{"formula": "a-InGaZnO4 (low density, 5.24 g/cc)", "case": "O atom (bonded to 1 In, 1 Ga and 1 Zn; to 2 In, 1 Ga and 1 Zn without the defect; 2.63 Å from the defect) at an O vacancy holding two H (charge +2; as one H on metal and a hydroxyl; the missing O was bonded to 2 In and 2 Zn; nearest metals Zn at 1.9 Å, Zn at 2.0 Å, In at 2.3 Å, In at 2.7 Å and Ga at 3.5 Å)", "xc": "LAK on r2SCAN geometries", "remark": "such values missed their lab check; a learned potential made the glass", "¹⁷O quadrupolar coupling constant C_Q [MHz]": 3.66}
{"formula": "amorphous 1:2:1 indium-gallium-zinc oxide", "case": "O atom (bonded to 3 Zn at 1.89 to 1.94 Å), defect-free, quenched sample 3", "xc": "r²SCAN", "remark": "such values missed their lab check; a learned potential made the glass", "¹⁷O quadrupolar coupling constant C_Q [MHz]": 3.33, "η (EFG)": 0.43}
{"formula": "non-crystalline In-Ga oxide of metal composition In:Ga = 3:1", "case": "O atom (bonded to 4 In at 2.12 to 2.50 Å), defect-free, quenched sample 3", "xc": "r2SCAN with semicore states", "remark": "such values missed their lab check; a learned potential made the glass", "¹⁷O quadrupolar coupling constant C_Q [MHz]": 3.01}
{"formula": "non-crystalline Ga-Zn oxide of metal composition Ga:Zn = 1:1", "case": "O atom (bonded to 2 Ga and 1 Zn at 1.84 to 2.06 Å), defect-free, quenched sample 2", "xc": "r²SCAN", "remark": "such values missed their lab check; a learned potential made the glass", "¹⁷O quadrupolar coupling constant C_Q [MHz]": -3.07, "η (EFG)": 0.55}
{"formula": "amorphous 1:3:2 indium-gallium-zinc oxide", "case": "O atom (bonded to 1 In, 1 Ga and 1 Zn; 3.14 Å from the defect) at an O vacancy (charge 0; the missing O was bonded to 1 In, 1 Ga and 1 Zn; nearest metals Ga at 1.4 Å, Zn at 1.6 Å, In at 2.4 Å, Ga at 3.1 Å and In at 3.4 Å)", "xc": "LAK on r2SCAN geometries", "remark": "such values missed their lab check; a learned potential made the glass", "¹⁷O quadrupolar coupling constant C_Q [MHz]": 5.09}
{"formula": "amorphous 1:3:6 indium-gallium-zinc oxide", "case": "O atom (bonded to 1 Ga and 2 Zn; 2.85 Å from the defect) at an O vacancy holding one H (charge -1; as H on metal; the missing O was bonded to 1 Ga and 2 Zn; nearest metals Ga at 1.5 Å, Zn at 1.7 Å, Zn at 1.8 Å, Zn at 2.7 Å and Ga at 3.3 Å)", "xc": "LAK on r2SCAN geometries", "remark": "such values missed their lab check; a learned potential made the glass; metals trap two of the electrons, and in HSE06 such forms are almost never as stable as charge +1", "¹⁷O quadrupolar coupling constant C_Q [MHz]": 3.92}
{"formula": "non-crystalline Ga-Zn oxide of metal composition Ga:Zn = 5:1", "case": "O atom (neighbours Ga at 1.86 Å (which has 4 O), Ga at 1.90 Å (5 O), Ga at 1.90 Å (5 O); 2.41 Å from the defect) at interstitial H (charge -1; as H on metal; nearest metals Ga at 1.5 Å, Ga at 1.8 Å, Ga at 3.0 Å, Ga at 3.1 Å and Ga at 3.2 Å)", "xc": "HSE06 on r2SCAN geometries", "remark": "such values missed their lab check; a learned potential made the glass; usually not the lowest form at this charge", "¹⁷O quadrupolar coupling constant C_Q [MHz]": 4.93, "η (EFG)": 0.14}
{"formula": "amorphous 2:1:1 indium-gallium-zinc oxide", "case": "O atom (bonded to 2 In and 2 Zn at 2.04 to 2.15 Å), defect-free, quenched sample 4", "xc": "r²SCAN", "remark": "such values missed their lab check; a learned potential made the glass; the sign means little, as η is near 1", "¹⁷O quadrupolar coupling constant C_Q [MHz]": -3.71, "η (EFG)": 0.99}
{"formula": "non-crystalline In-Zn oxide of metal composition In:Zn = 1:2", "case": "O atom (bonded to 4 Zn; 3.54 Å from the defect) at an O vacancy holding one H (charge -1; as H on metal; the missing O was bonded to 2 In and 2 Zn; nearest metals Zn at 1.9 Å, Zn at 2.0 Å, In at 2.2 Å, In at 2.4 Å and Zn at 3.3 Å)", "xc": "r²SCAN", "remark": "such values missed their lab check; a learned potential made the glass; it may ionize in a larger cell; metals trap two of the electrons, and in HSE06 such forms are almost never as stable as charge +1", "¹⁷O quadrupolar coupling constant C_Q [MHz]": 1.60, "η (EFG)": 0.71}
{"formula": "amorphous-phase In2O3", "case": "O atom (bonded to 3 In; 3.89 Å from the defect) at an O vacancy holding two H (charge +2; as one H on metal and a hydroxyl; the missing O was bonded to 4 In; nearest metals In at 2.1 Å, In at 2.5 Å, In at 2.8 Å, In at 2.9 Å and In at 3.5 Å)", "xc": "HSE06 on r2SCAN geometries", "remark": "such values missed their lab check; a learned potential made the glass", "¹⁷O quadrupolar coupling constant C_Q [MHz]": 4.35}
{"formula": "amorphous In-Ga-Zn oxide (In:Ga:Zn = 2:1:3)", "case": "O atom (bonded to 2 In and 1 Ga at 1.82 to 2.17 Å), defect-free, quenched sample 2", "xc": "LAK on r2SCAN geometries", "remark": "such values missed their lab check; a learned potential made the glass", "¹⁷O quadrupolar coupling constant C_Q [MHz]": 4.34}
{"formula": "amorphous 4:2:3 indium-gallium-zinc oxide", "case": "O atom (bonded to 1 In, 1 Ga and 1 Zn at 1.83 to 2.10 Å) (the higher in coupling of 2 such), defect-free, quenched sample 6", "xc": "LAK on r2SCAN geometries", "remark": "such values missed their lab check; a learned potential made the glass", "¹⁷O quadrupolar coupling constant C_Q [MHz]": 4.96}
{"formula": "amorphous 1:1:4 indium-gallium-zinc oxide", "case": "O atom (bonded to 1 In, 1 Ga and 1 Zn; 1.95 Å from the defect) at interstitial H (charge -1; as a hydroxyl; nearest metals Zn at 2.4 Å, Zn at 2.5 Å, Ga at 2.5 Å, Ga at 2.8 Å and In at 3.2 Å)", "xc": "LAK on r2SCAN geometries", "remark": "such values missed their lab check; a learned potential made the glass; it may ionize in a larger cell; metals trap two of the electrons, and in HSE06 such forms are almost never as stable as charge +1; includes a lasting rearrangement of the glass", "¹⁷O quadrupolar coupling constant C_Q [MHz]": 4.74}
{"formula": "amorphous In-Ga-Zn oxide (In:Ga:Zn = 1:1:2)", "case": "O atom (of a hydroxyl; neighbours Ga at 1.95 Å (which has 4 O), Zn at 2.01 Å (4 O), In at 2.35 Å (5 O); H at 0.981 Å; 0.98 Å from the defect) at interstitial H (charge +1; as a hydroxyl; nearest metals Ga at 2.5 Å, Zn at 2.6 Å, Zn at 2.6 Å, Ga at 2.7 Å and In at 2.7 Å)", "xc": "LAK on r2SCAN geometries", "remark": "such values missed their lab check; a learned potential made the glass", "¹⁷O quadrupolar coupling constant C_Q [MHz]": -5.93, "η (EFG)": 0.34}
{"formula": "amorphous In-Zn oxide (In:Zn = 1:3)", "case": "O atom (bonded to 1 In and 3 Zn; 2.87 Å from the defect) at an O vacancy (charge +2; the missing O was bonded to 4 In; nearest metals In at 2.2 Å, In at 2.5 Å, In at 2.6 Å, In at 2.6 Å and Zn at 2.9 Å)", "xc": "HSE06 on r2SCAN geometries", "remark": "such values missed their lab check; a learned potential made the glass", "¹⁷O quadrupolar coupling constant C_Q [MHz]": -2.30}
{"formula": "non-crystalline In-Ga oxide of metal composition In:Ga = 2:1", "case": "O atom (bonded to 2 In and 1 Ga; to 2 In and 2 Ga without the defect; 2.52 Å from the defect) at interstitial H (charge -1; as a hydroxyl; nearest metals Ga at 2.3 Å, In at 2.6 Å, Ga at 2.7 Å, In at 3.0 Å and Ga at 3.5 Å)", "xc": "HSE06 on r2SCAN geometries", "remark": "such values missed their lab check; a learned potential made the glass; it may ionize in a larger cell; metals trap two of the electrons, and in HSE06 such forms are almost never as stable as charge +1; includes a lasting rearrangement of the glass", "¹⁷O quadrupolar coupling constant C_Q [MHz]": 5.29}
{"formula": "amorphous In-Zn oxide (In:Zn = 2:1)", "case": "O atom (bonded to 3 In; 1.80 Å from the defect) at interstitial H (charge +1; as a hydroxyl; nearest metals Zn at 2.3 Å, In at 2.6 Å, In at 2.6 Å, Zn at 2.6 Å and In at 2.9 Å)", "xc": "LAK on r2SCAN geometries", "remark": "such values missed their lab check; a learned potential made the glass", "¹⁷O quadrupolar coupling constant C_Q [MHz]": 3.22}
{"formula": "amorphous 5:1:6 indium-gallium-zinc oxide", "case": "O atom (bonded to 1 In and 2 Zn at 2.00 to 2.05 Å), defect-free, quenched sample 4", "xc": "HSE06 on r2SCAN geometries", "remark": "such values missed their lab check; a learned potential made the glass", "¹⁷O quadrupolar coupling constant C_Q [MHz]": -4.28}
{"formula": "amorphous 3:1:1 indium-gallium-zinc oxide", "case": "O atom (bonded to 3 In and 1 Zn at 2.00 to 2.45 Å), defect-free, quenched sample 1", "xc": "LAK on r2SCAN geometries", "remark": "such values missed their lab check; a learned potential made the glass", "¹⁷O quadrupolar coupling constant C_Q [MHz]": 2.19}
{"formula": "non-crystalline In-Ga oxide of metal composition In:Ga = 1:1", "case": "O atom (bonded to 1 In and 2 Ga; 2.69 Å from the defect) at an O vacancy holding one H (charge +1; as H on metal; the missing O was bonded to 3 In; nearest metals In at 2.0 Å, In at 2.1 Å, In at 2.5 Å, Ga at 3.2 Å and In at 3.5 Å)", "xc": "HSE06 on r2SCAN geometries", "remark": "such values missed their lab check; a learned potential made the glass", "¹⁷O quadrupolar coupling constant C_Q [MHz]": 6.63}
{"formula": "amorphous 10:1:1 indium-gallium-zinc oxide", "case": "O atom (bonded to 3 In and 1 Ga at 1.88 to 2.24 Å), defect-free, quenched sample 1", "xc": "HSE06 on r2SCAN geometries", "remark": "such values missed their lab check; a learned potential made the glass; the sign means little, as η is near 1", "¹⁷O quadrupolar coupling constant C_Q [MHz]": 2.47}
{"formula": "amorphous In-Zn oxide (In:Zn = 1:1)", "case": "O atom (bonded to 2 In and 2 Zn; 2.84 Å from the defect) at interstitial H (charge -1; as H on metal; nearest metals Zn at 1.7 Å, In at 1.9 Å, Zn at 2.5 Å, Zn at 3.2 Å and In at 3.3 Å)", "xc": "LAK on r2SCAN geometries", "remark": "such values missed their lab check; a learned potential made the glass; usually not the lowest form at this charge", "¹⁷O quadrupolar coupling constant C_Q [MHz]": -1.01}
{"formula": "amorphous 3:1:2 indium-gallium-zinc oxide", "case": "O atom (bonded to 1 In, 1 Ga and 2 Zn at 1.85 to 2.54 Å), defect-free, quenched sample 7", "xc": "r2SCAN with semicore states", "remark": "such values missed their lab check; a learned potential made the glass", "¹⁷O quadrupolar coupling constant C_Q [MHz]": 3.61}
{"formula": "amorphous-phase Ga2O3", "case": "O atom (bonded to 3 Ga; 3.18 Å from the defect) at an O vacancy (charge 0; the missing O was bonded to 3 Ga; nearest metals Ga at 1.7 Å, Ga at 1.9 Å, Ga at 3.1 Å, Ga at 3.2 Å and Ga at 3.7 Å)", "xc": "LAK on r2SCAN geometries", "remark": "such values missed their lab check; a learned potential made the glass; includes a lasting rearrangement of the glass", "¹⁷O quadrupolar coupling constant C_Q [MHz]": 4.99}
{"formula": "non-crystalline Ga-Zn oxide of metal composition Ga:Zn = 1:2", "case": "O atom (bonded to 4 Zn; 2.94 Å from the defect) at an O vacancy holding one H (charge +1; as H on metal; the missing O was bonded to 1 Ga and 3 Zn; nearest metals Ga at 1.8 Å, Zn at 1.9 Å, Zn at 2.4 Å, Zn at 3.0 Å and Zn at 3.2 Å)", "xc": "HSE06 on r2SCAN geometries", "remark": "such values missed their lab check; a learned potential made the glass", "¹⁷O quadrupolar coupling constant C_Q [MHz]": 2.34}
{"formula": "non-crystalline In-Ga oxide of metal composition In:Ga = 1:2", "case": "O atom (bonded to 3 Ga at 1.91 to 1.93 Å), defect-free, quenched sample 2", "xc": "HSE06 on r2SCAN geometries", "remark": "such values missed their lab check; a learned potential made the glass", "¹⁷O quadrupolar coupling constant C_Q [MHz]": 5.81}
{"formula": "non-crystalline In-Ga oxide of metal composition In:Ga = 1:5", "case": "O atom (bonded to 3 Ga at 1.86 to 1.93 Å) (the higher in coupling of 2 such), defect-free, quenched sample 1", "xc": "r2SCAN with semicore states", "remark": "such values missed their lab check; a learned potential made the glass", "¹⁷O quadrupolar coupling constant C_Q [MHz]": 6.13}